{"formula": "ruthenium (Ru)", "sg": "P63/mmc, #194", "case": "one fluorine atom captured by a single vacancy, F coordinated by 3 Ru", "xc": "r²SCAN", "shortest F-Ru distance [Å]": 2.15, "distance of F from the nearest ideal Ru site (a vacated one) [Å]": 0.72}